Relaxed structures from a DFT study of the reaction O-H* + MnCp2 → O-Mn(C5H5)* + CpH (first ligand exchange) on α-cristobalite SiO2(101) with 4.9 single silanols per nm²

They can include metastable forms and reference structures, such as a clean host or a free molecule. Learned potentials proposed many of the starting structures, and made any amorphous part.

A slab (C5H20MnO64Si32, net moment 3 μB), relaxed in r2SCAN+rVV10 with the first 40 atoms held:
122
Lattice="12.8567 0 0 -2.0524 12.6918 0 0 0 25" pbc="T T F"
H 7.08 2.814 6
H 3.353 5.987 6
H -0.375 9.16 6
H 8.755 12.333 6
H 1.73 0.184 6.474
H 10.859 3.357 6.474
H 7.132 6.53 6.474
H 3.405 9.703 6.474
O 5.86 1.102 7.332
O 2.133 4.275 7.332
O 11.262 7.448 7.332
O 7.535 10.621 7.332
Si 6.589 2.542 7.355
Si 2.862 5.715 7.355
Si -0.866 8.888 7.355
Si 8.264 12.061 7.355
Si 2.254 0.295 7.843
O 9.267 0.518 7.774
Si 11.383 3.467 7.843
O 5.539 3.691 7.774
Si 7.656 6.64 7.843
O 1.812 6.864 7.774
Si 3.929 9.813 7.843
O 10.941 10.037 7.774
O 0 2.816 7.898
O 9.129 5.989 7.898
O 5.402 9.162 7.898
O 1.675 12.335 7.898
Si 5.232 0.017 8.345
O 2.383 1.84 8.29
Si 1.505 3.19 8.345
O 11.512 5.013 8.29
Si 10.634 6.363 8.345
O 7.785 8.186 8.29
Si 6.907 9.536 8.345
O 4.058 11.358 8.29
O 7.806 2.577 8.414
O 4.078 5.75 8.414
O 0.351 8.923 8.414
O 9.481 12.096 8.414
Si 9.105 1.718 8.855
O 10.407 2.675 8.865
Si 5.378 4.894 8.855
O 6.681 5.848 8.863
Si 1.65 8.065 8.854
O 2.954 9.018 8.862
Si 10.781 11.236 8.854
O -0.777 12.196 8.862
O 5.236 0.672 9.818
O 1.519 3.825 9.827
O 10.647 7 9.826
O 6.938 10.186 9.819
O 1.455 7.486 10.349
O 10.59 10.654 10.348
O 8.917 1.146 10.36
O 5.194 4.347 10.365
O 5.466 8.514 11.208
Si 6.255 9.926 11.247
O 1.711 11.71 11.223
Si 4.536 0.431 11.25
O 0.034 2.189 11.253
Si 0.835 3.598 11.267
O 9.188 5.345 11.252
Si 9.97 6.765 11.265
O 3.551 1.661 11.594
O -0.171 4.822 11.586
O 8.95 7.974 11.593
O 5.22 11.129 11.569
Si 9.379 1.355 11.9
Si 5.642 4.56 11.909
Si 1.914 7.735 11.885
Si 11.073 10.869 11.884
O 3.386 7.117 12.142
O -0.32 10.263 12.139
O 10.847 0.76 12.178
O 7.112 3.956 12.178
O 2.045 9.295 12.235
O -1.689 12.442 12.237
O 9.465 2.918 12.286
O 5.755 6.125 12.306
O 5.733 0.47 12.355
Si 12.404 1.129 12.388
O 1.984 3.616 12.405
Si 8.665 4.315 12.398
O 11.125 6.793 12.398
Si 4.926 7.507 12.369
O 7.4 9.961 12.387
Si 1.226 10.69 12.42
Si -0.399 5.94 12.74
Si 8.73 9.101 12.739
Si 4.981 12.277 12.671
O 8.319 0.541 12.836
Si 3.316 2.767 12.759
O 4.583 3.773 12.841
O 0.863 6.943 12.832
O 9.999 10.095 12.826
O 5.155 8.269 13.803
O 1.511 11.374 13.815
O -0.197 1.79 13.856
O 8.916 4.998 13.857
H 4.828 10.549 14.128
O 4.583 11.489 14.087
H 0.718 1.744 14.171
O 2.978 2.057 14.178
H 9.831 4.971 14.172
O -0.747 5.209 14.155
H 6.055 8.207 14.155
O 8.37 8.383 14.157
H -0.332 4.358 14.332
H 8.75 7.513 14.324
H 3.529 1.308 14.474
Mn 2.78 11.769 15.114
H 3.922 1.428 16.613
H 0.418 11.823 16.589
C 4.304 0.422 16.686
C 1.481 11.899 16.76
C 5.652 0.037 16.905
H 6.511 0.689 16.863
C 2.344 10.811 17.109
H 2.056 9.779 17.231
C 3.643 11.322 17.163
H 4.543 10.746 17.321

A slab (C5H20MnO64Si32, net moment 5 μB), relaxed in r2SCAN+rVV10 with the first 40 atoms held:
122
Lattice="12.8567 0 0 -2.0524 12.6918 0 0 0 25" pbc="T T F"
H 7.08 2.814 6
H 3.353 5.987 6
H -0.375 9.16 6
H 8.755 12.333 6
H 1.73 0.184 6.474
H 10.859 3.357 6.474
H 7.132 6.53 6.474
H 3.405 9.703 6.474
O 5.86 1.102 7.332
O 2.133 4.275 7.332
O 11.262 7.448 7.332
O 7.535 10.621 7.332
Si 6.589 2.542 7.355
Si 2.862 5.715 7.355
Si -0.866 8.888 7.355
Si 8.264 12.061 7.355
Si 2.254 0.295 7.843
O 9.267 0.518 7.774
Si 11.383 3.467 7.843
O 5.539 3.691 7.774
Si 7.656 6.64 7.843
O 1.812 6.864 7.774
Si 3.929 9.813 7.843
O 10.941 10.037 7.774
O 0 2.816 7.898
O 9.129 5.989 7.898
O 5.402 9.162 7.898
O 1.675 12.335 7.898
Si 5.232 0.017 8.345
O 2.383 1.84 8.29
Si 1.505 3.19 8.345
O 11.512 5.013 8.29
Si 10.634 6.363 8.345
O 7.785 8.186 8.29
Si 6.907 9.536 8.345
O 4.058 11.358 8.29
O 7.806 2.577 8.414
O 4.078 5.75 8.414
O 0.351 8.923 8.414
O 9.481 12.096 8.414
Si 9.106 1.721 8.848
O 10.407 2.677 8.864
Si 5.377 4.889 8.854
O 6.678 5.847 8.864
Si 1.651 8.068 8.86
O 2.957 9.018 8.862
Si 10.778 11.238 8.852
O -0.776 12.193 8.863
O 5.28 0.66 9.818
O 1.526 3.827 9.827
O 10.651 7.004 9.824
O 6.907 10.167 9.833
O 8.926 1.146 10.348
O 5.183 4.296 10.346
O 10.558 10.667 10.346
O 1.463 7.53 10.373
Si 4.557 0.394 11.23
O 0.046 2.185 11.243
O 9.153 5.37 11.233
O 1.729 11.672 11.168
Si 0.855 3.59 11.271
Si 9.965 6.772 11.259
O 5.459 8.522 11.286
Si 6.245 9.936 11.282
O 3.542 1.614 11.524
O -0.143 4.815 11.604
O 8.961 7.994 11.59
O 5.238 11.155 11.625
Si 9.398 1.386 11.877
Si 5.633 4.5 11.889
Si 1.909 7.754 11.92
Si 11.058 10.876 11.874
O -0.334 10.256 12.08
O 10.855 0.765 12.163
O 9.509 2.954 12.237
O 7.115 3.916 12.151
O 5.727 6.069 12.25
O 3.374 7.129 12.184
O -1.681 12.444 12.245
O 2.024 9.31 12.331
O 5.707 0.429 12.379
Si 12.409 1.134 12.381
O 2.009 3.575 12.406
Si 8.658 4.32 12.371
O 11.117 6.772 12.395
Si 4.931 7.463 12.406
O 7.412 9.975 12.405
Si 1.194 10.714 12.389
Si 3.325 2.683 12.724
Si -0.402 5.933 12.749
Si 8.737 9.108 12.745
Si 5.006 12.322 12.717
O 8.326 0.617 12.822
O 4.591 3.69 12.829
O 0.847 6.953 12.848
O 10.005 10.104 12.838
O -0.206 1.804 13.847
O 8.896 4.996 13.835
O 1.435 11.489 13.761
O 5.189 8.09 13.884
H 3.209 0.906 14.069
O 3.017 1.86 14.095
H 0.702 1.751 14.179
H 9.804 4.956 14.165
O -0.751 5.203 14.165
H 6.11 8.101 14.177
O 8.385 8.379 14.16
O 4.708 11.655 14.201
H -0.357 4.34 14.331
H 8.771 7.511 14.324
H 5.424 11.161 14.614
Mn 2.713 10.919 15.099
H 2.989 7.948 15.742
C 2.909 8.886 16.271
H 5.041 9.509 16.459
H 0.718 9.103 16.609
C 3.997 9.723 16.636
C 1.717 9.49 16.74
C 3.472 10.858 17.308
C 2.059 10.712 17.367
H 4.044 11.672 17.728
H 1.371 11.409 17.821

A slab (C5H20MnO64Si32, net moment 3 μB), relaxed in r2SCAN+rVV10 with the first 40 atoms held:
122
Lattice="12.8567 0 0 -2.0524 12.6918 0 0 0 25" pbc="T T F"
H 7.08 2.814 6
H 3.353 5.987 6
H -0.375 9.16 6
H 8.755 12.333 6
H 1.73 0.184 6.474
H 10.859 3.357 6.474
H 7.132 6.53 6.474
H 3.405 9.703 6.474
O 5.86 1.102 7.332
O 2.133 4.275 7.332
O 11.262 7.448 7.332
O 7.535 10.621 7.332
Si 6.589 2.542 7.355
Si 2.862 5.715 7.355
Si -0.866 8.888 7.355
Si 8.264 12.061 7.355
Si 2.254 0.295 7.843
O 9.267 0.518 7.774
Si 11.383 3.467 7.843
O 5.539 3.691 7.774
Si 7.656 6.64 7.843
O 1.812 6.864 7.774
Si 3.929 9.813 7.843
O 10.941 10.037 7.774
O 0 2.816 7.898
O 9.129 5.989 7.898
O 5.402 9.162 7.898
O 1.675 12.335 7.898
Si 5.232 0.017 8.345
O 2.383 1.84 8.29
Si 1.505 3.19 8.345
O 11.512 5.013 8.29
Si 10.634 6.363 8.345
O 7.785 8.186 8.29
Si 6.907 9.536 8.345
O 4.058 11.358 8.29
O 7.806 2.577 8.414
O 4.078 5.75 8.414
O 0.351 8.923 8.414
O 9.481 12.096 8.414
Si 9.101 1.719 8.853
O 10.407 2.67 8.864
Si 5.377 4.89 8.858
O 6.679 5.848 8.862
Si 1.652 8.067 8.853
O 2.954 9.022 8.864
Si 10.781 11.239 8.853
O -0.773 12.192 8.864
O 5.269 0.671 9.809
O 1.531 3.807 9.835
O 10.65 6.995 9.829
O 6.927 10.176 9.824
O 8.871 1.152 10.349
O 5.184 4.33 10.358
O 1.456 7.53 10.366
O 10.6 10.671 10.359
Si 4.547 0.473 11.228
O -0.014 2.211 11.245
O 9.175 5.339 11.246
O 5.457 8.515 11.234
O 1.694 11.741 11.197
Si 0.859 3.582 11.284
Si 9.971 6.75 11.267
Si 6.24 9.932 11.257
O 3.547 1.691 11.504
O -0.117 4.84 11.584
O 8.964 7.972 11.593
O 5.216 11.138 11.579
Si 9.333 1.351 11.888
Si 5.612 4.529 11.91
Si 1.906 7.752 11.906
Si 11.022 10.911 11.904
O 10.804 0.733 12.104
O 7.096 3.942 12.164
O 3.374 7.157 12.179
O -0.354 10.336 12.215
O 9.455 2.913 12.282
O 5.728 6.101 12.286
O 2.016 9.331 12.279
Si 1.198 10.712 12.336
O -1.729 12.476 12.274
O 5.702 0.446 12.358
Si 12.335 1.161 12.372
O 1.979 3.545 12.441
Si 8.644 4.306 12.389
O 11.124 6.766 12.403
Si 4.932 7.495 12.39
O 7.395 9.95 12.392
Si -0.387 5.931 12.746
Si 8.718 9.088 12.742
Si 4.955 12.263 12.716
O 8.287 0.552 12.838
Si 3.323 2.681 12.797
O 4.558 3.748 12.839
O 0.841 6.984 12.85
O 9.977 10.104 12.84
O 12.536 1.837 13.837
O 8.891 5.002 13.845
O 5.176 8.21 13.838
O 1.515 11.459 13.794
H 2.464 11.468 14.033
O 3.178 1.835 14.12
O 4.53 11.513 14.108
H 9.795 4.943 14.182
O -0.705 5.181 14.156
H 6.081 8.164 14.177
O 8.383 8.357 14.158
H 0.436 1.472 14.337
H -0.325 4.303 14.28
H 8.719 7.462 14.286
H 4.893 10.633 14.264
Mn 2.688 0.262 14.989
H -0.995 10.732 15.903
H -0.017 0.512 16.118
C 1.01 0.237 16.3
C -0.5 11.616 16.278
C 2.054 1.083 16.825
C 0.821 11.656 16.829
H 1.993 2.156 16.932
H 1.493 10.813 16.894
C 3.172 0.277 17.202
H 4.106 0.631 17.608

A slab (C5H20MnO64Si32, net moment 5 μB), relaxed in r2SCAN+rVV10 with the first 40 atoms held:
122
Lattice="12.8567 0 0 -2.0524 12.6918 0 0 0 25" pbc="T T F"
H 7.08 2.814 6
H 3.353 5.987 6
H -0.375 9.16 6
H 8.755 12.333 6
H 1.73 0.184 6.474
H 10.859 3.357 6.474
H 7.132 6.53 6.474
H 3.405 9.703 6.474
O 5.86 1.102 7.332
O 2.133 4.275 7.332
O 11.262 7.448 7.332
O 7.535 10.621 7.332
Si 6.589 2.542 7.355
Si 2.862 5.715 7.355
Si -0.866 8.888 7.355
Si 8.264 12.061 7.355
Si 2.254 0.295 7.843
O 9.267 0.518 7.774
Si 11.383 3.467 7.843
O 5.539 3.691 7.774
Si 7.656 6.64 7.843
O 1.812 6.864 7.774
Si 3.929 9.813 7.843
O 10.941 10.037 7.774
O 0 2.816 7.898
O 9.129 5.989 7.898
O 5.402 9.162 7.898
O 1.675 12.335 7.898
Si 5.232 0.017 8.345
O 2.383 1.84 8.29
Si 1.505 3.19 8.345
O 11.512 5.013 8.29
Si 10.634 6.363 8.345
O 7.785 8.186 8.29
Si 6.907 9.536 8.345
O 4.058 11.358 8.29
O 7.806 2.577 8.414
O 4.078 5.75 8.414
O 0.351 8.923 8.414
O 9.481 12.096 8.414
Si 9.099 1.719 8.849
O 10.407 2.668 8.866
Si 5.378 4.89 8.858
O 6.68 5.849 8.861
Si 1.651 8.064 8.85
O 2.952 9.022 8.865
Si 10.782 11.242 8.856
O -0.772 12.194 8.864
O 5.256 0.668 9.814
O 1.532 3.816 9.829
O 10.652 6.996 9.829
O 6.933 10.177 9.824
O 8.853 1.141 10.338
O 1.456 7.487 10.347
O 5.194 4.327 10.359
O 10.612 10.711 10.38
Si 4.557 0.472 11.247
O 5.471 8.508 11.229
O 1.71 11.739 11.232
O 0.023 2.205 11.252
Si 0.873 3.593 11.281
O 9.198 5.334 11.256
Si 9.984 6.75 11.273
Si 6.25 9.927 11.258
O 3.559 1.687 11.547
O -0.132 4.827 11.579
O 8.978 7.972 11.604
O 5.223 11.13 11.583
Si 9.345 1.332 11.865
Si 5.639 4.525 11.908
Si 1.924 7.712 11.881
Si 11.042 10.922 11.927
O 10.818 0.695 12.032
O 3.395 7.12 12.146
O 7.121 3.928 12.155
O 2.033 9.292 12.218
O -0.335 10.341 12.226
O 9.482 2.891 12.26
O 5.765 6.098 12.279
Si 1.231 10.676 12.35
O 5.728 0.449 12.364
Si 12.327 1.166 12.359
O 2.005 3.59 12.421
Si 8.67 4.285 12.386
O 11.141 6.774 12.404
Si 4.947 7.48 12.377
O 7.406 9.95 12.391
O -1.718 12.484 12.356
Si -0.379 5.922 12.745
Si 8.731 9.092 12.748
Si 4.975 12.258 12.719
O 8.317 0.536 12.836
Si 3.331 2.713 12.813
O 4.586 3.757 12.847
O 0.866 6.955 12.84
O 9.99 10.108 12.849
O 12.455 1.941 13.787
O 5.169 8.195 13.829
O 1.556 11.336 13.831
O 8.921 4.956 13.851
H 2.507 11.38 14.05
O 4.563 11.513 14.118
O 3.132 1.912 14.157
H 9.831 4.914 14.175
O -0.701 5.172 14.153
H 6.065 8.135 14.186
O 8.39 8.374 14.169
H -0.319 4.294 14.27
H 8.766 7.502 14.332
H 4.931 10.635 14.275
H -0.183 1.417 14.569
Mn 2.467 0.327 14.952
H 10.204 12.153 15.317
H -0.743 10.303 15.52
C -1.73 12.271 15.87
C -0.731 11.273 15.995
C 0.697 0.684 16.68
H 0.139 1.599 16.82
C 0.267 11.766 16.875
H 1.148 11.231 17.198
C 1.934 0.377 17.289
H 2.486 1.019 17.959

A slab (C5H20MnO64Si32, net moment 5 μB), relaxed in r2SCAN+rVV10 with the first 40 atoms held:
122
Lattice="12.8567 0 0 -2.0524 12.6918 0 0 0 25" pbc="T T F"
H 7.08 2.814 6
H 3.353 5.987 6
H -0.375 9.16 6
H 8.755 12.333 6
H 1.73 0.184 6.474
H 10.859 3.357 6.474
H 7.132 6.53 6.474
H 3.405 9.703 6.474
O 5.86 1.102 7.332
O 2.133 4.275 7.332
O 11.262 7.448 7.332
O 7.535 10.621 7.332
Si 6.589 2.542 7.355
Si 2.862 5.715 7.355
Si -0.866 8.888 7.355
Si 8.264 12.061 7.355
Si 2.254 0.294 7.843
O 9.266 0.518 7.774
Si 11.383 3.467 7.843
O 5.539 3.691 7.774
Si 7.656 6.64 7.843
O 1.812 6.864 7.774
Si 3.929 9.813 7.843
O 10.942 10.037 7.774
O 0 2.816 7.898
O 9.129 5.989 7.898
O 5.402 9.162 7.898
O 1.675 12.335 7.898
Si 5.232 0.017 8.345
O 2.383 1.84 8.29
Si 1.505 3.19 8.345
O 11.512 5.013 8.29
Si 10.634 6.363 8.345
O 7.785 8.186 8.29
Si 6.907 9.536 8.345
O 4.058 11.358 8.29
O 7.806 2.577 8.414
O 4.078 5.75 8.414
O 0.351 8.923 8.414
O 9.48 12.096 8.414
Si 9.106 1.721 8.849
O 10.407 2.677 8.864
Si 5.376 4.889 8.855
O 6.678 5.847 8.864
Si 1.651 8.068 8.86
O 2.957 9.018 8.862
Si 10.778 11.238 8.852
O -0.776 12.193 8.863
O 5.28 0.662 9.817
O 1.526 3.827 9.828
O 10.65 7.005 9.824
O 6.908 10.167 9.833
O 8.926 1.146 10.349
O 5.183 4.296 10.346
O 10.557 10.666 10.345
O 1.463 7.532 10.374
Si 4.557 0.395 11.229
O 0.044 2.187 11.246
O 9.153 5.371 11.234
O 1.728 11.673 11.165
Si 0.855 3.591 11.272
Si 9.965 6.773 11.26
O 5.461 8.522 11.289
Si 6.246 9.937 11.282
O 3.542 1.614 11.525
O -0.141 4.818 11.605
O 8.961 7.994 11.591
O 5.238 11.156 11.623
Si 9.399 1.386 11.878
Si 5.633 4.5 11.89
Si 1.91 7.756 11.92
Si 11.058 10.876 11.873
O -0.332 10.256 12.078
O 10.855 0.765 12.164
O 9.51 2.953 12.237
O 7.116 3.916 12.151
O 5.728 6.069 12.25
O 3.374 7.13 12.184
O -1.68 12.445 12.242
O 2.027 9.312 12.331
O 5.707 0.429 12.378
Si 12.409 1.133 12.382
O 2.009 3.575 12.407
Si 8.658 4.319 12.371
O 11.117 6.773 12.395
Si 4.931 7.462 12.407
O 7.413 9.977 12.405
Si 1.194 10.716 12.386
Si 3.326 2.683 12.725
Si -0.401 5.936 12.749
Si 8.737 9.11 12.746
Si 5.006 12.323 12.716
O 8.327 0.617 12.823
O 4.591 3.69 12.829
O 0.847 6.957 12.849
O 10.007 10.104 12.838
O -0.204 1.799 13.85
O 8.895 4.994 13.836
O 1.438 11.487 13.759
O 5.185 8.087 13.887
H 3.215 0.908 14.072
O 3.018 1.86 14.096
H 0.705 1.747 14.178
H 9.804 4.955 14.166
O -0.75 5.208 14.165
H 6.107 8.103 14.18
O 8.384 8.383 14.162
O 4.707 11.655 14.2
H -0.347 4.351 14.339
H 8.774 7.518 14.33
H 5.432 11.181 14.623
Mn 2.719 10.891 15.083
H 2.966 7.94 15.791
C 2.894 8.891 16.298
H 5.031 9.501 16.474
H 0.704 9.132 16.632
C 3.989 9.727 16.646
C 1.707 9.513 16.756
C 3.472 10.879 17.294
C 2.058 10.744 17.358
H 4.049 11.699 17.696
H 1.375 11.457 17.796

A slab (C5H20MnO64Si32, net moment 5 μB), relaxed in r2SCAN+rVV10 with the first 40 atoms held:
122
Lattice="12.8567 0 0 -2.0524 12.6918 0 0 0 25" pbc="T T F"
H 7.08 2.814 6
H 3.353 5.987 6
H -0.375 9.16 6
H 8.755 12.333 6
H 1.73 0.184 6.474
H 10.859 3.357 6.474
H 7.132 6.53 6.474
H 3.405 9.703 6.474
O 5.86 1.102 7.332
O 2.133 4.275 7.332
O 11.262 7.448 7.332
O 7.535 10.621 7.332
Si 6.589 2.542 7.355
Si 2.862 5.715 7.355
Si -0.866 8.888 7.355
Si 8.264 12.061 7.355
Si 2.254 0.294 7.843
O 9.266 0.518 7.774
Si 11.383 3.467 7.843
O 5.539 3.691 7.774
Si 7.656 6.64 7.843
O 1.812 6.864 7.774
Si 3.929 9.813 7.843
O 10.942 10.037 7.774
O 0 2.816 7.898
O 9.129 5.989 7.898
O 5.402 9.162 7.898
O 1.675 12.335 7.898
Si 5.232 0.017 8.345
O 2.383 1.84 8.29
Si 1.505 3.19 8.345
O 11.512 5.013 8.29
Si 10.634 6.363 8.345
O 7.785 8.186 8.29
Si 6.907 9.536 8.345
O 4.058 11.358 8.29
O 7.806 2.577 8.414
O 4.078 5.75 8.414
O 0.351 8.923 8.414
O 9.48 12.096 8.414
Si 9.103 1.72 8.845
Si 10.78 11.24 8.85
O 10.409 2.67 8.866
Si 5.379 4.895 8.857
O 6.683 5.848 8.863
Si 1.646 8.065 8.85
O 2.954 9.014 8.865
O -0.774 12.194 8.865
O 5.264 0.629 9.841
O 1.538 3.797 9.84
O 10.644 7.002 9.827
O 6.978 10.149 9.832
O 8.874 1.137 10.33
O 1.401 7.503 10.344
O 5.196 4.356 10.368
O 10.581 10.681 10.352
O 5.5 8.476 11.228
O 1.75 11.629 11.222
Si 4.606 0.346 11.286
O 0.086 2.143 11.284
Si 0.906 3.544 11.299
O 9.27 5.284 11.258
Si 10.011 6.724 11.282
Si 6.289 9.889 11.261
O 5.262 11.097 11.542
O 3.602 1.558 11.646
O -0.106 4.756 11.636
O 8.962 7.9 11.65
Si 9.379 1.304 11.853
Si 5.679 4.539 11.906
Si 1.934 7.666 11.862
Si 11.068 10.856 11.883
O 10.849 0.655 12.021
O 3.406 7.026 11.979
O 7.156 3.923 12.112
O -0.322 10.224 12.093
O 9.512 2.856 12.28
O 2.069 9.224 12.288
O -1.686 12.408 12.333
O 5.741 0.283 12.437
Si 12.368 1.089 12.363
O 2.065 3.524 12.42
Si 8.706 4.255 12.384
O 5.778 6.093 12.353
O 11.192 6.756 12.383
Si 4.917 7.457 12.354
O 7.428 9.893 12.421
Si 1.22 10.599 12.36
O 8.349 0.509 12.81
Si 3.409 2.691 12.795
O 4.644 3.73 12.837
Si -0.355 5.89 12.765
O 0.919 6.882 12.848
Si 8.772 9.046 12.781
O 10.02 10.071 12.826
Si 5.045 12.151 12.762
O 12.505 1.835 13.807
O 5.05 8.142 13.821
O 1.369 11.298 13.826
O 8.893 4.918 13.857
H 4.792 9.07 13.913
H 9.801 5.031 14.168
O -0.713 5.184 14.187
H 2.258 11.333 14.198
O 4.966 11.358 14.152
H 3.04 1.077 14.279
O 3.281 2.008 14.255
H 8.196 7.563 14.347
O 8.644 8.411 14.266
H -0.304 4.329 14.36
H 9.409 11.828 14.536
H 12.322 1.326 14.603
H 10.028 1.375 15.114
Mn 6.558 11.329 15.193
C 8.754 11.985 15.382
C 10.064 0.464 15.694
H 8.871 10.005 16.402
C 8.454 11 16.364
C 9.306 0.206 16.86
H 8.626 0.895 17.336
C 7.519 11.567 17.274
H 7.107 11.077 18.144
